First-principles data

Formula	Symmetry	System	Functional	Result
Sr$_{2}$N	R-3m	with the lattice vectors of Ca$_{2}$N	LDA	DOS within ~0.2 eV of E$_{F}$ 0.389 states/eV per atom; mean Fermi velocity ⟨v$_{F}$⟩ 3.865 10⁵ m/s
VSr$_{2}$GaO$_{6}$	P4/mmm	-	LDA+U	DOS within ~0.2 eV of E$_{F}$ 0.077 states/eV per atom